Calculated properties

When Ca1 S4 W1 (I41/a) is calculated with r2SCAN meta-GGA, the formation energy is -1.1 eV/atom.